* Si7C7H9 (space group C2/m, No. 12), neutral vacancy on the Si sublattice: r2SCAN change of the net moment by a vacancy 0.00 μB